Computed values

[r2SCAN] Sr₂Sb₂O₅ (P2₁/m): volume = 18.3 Å³ per atom